compound, space group, functional, valence spin splitting [meV], conduction spin splitting [meV]
K₃TeO₄F, P4̄3m, r2SCAN with spin–orbit coupling, 0.00, 0.00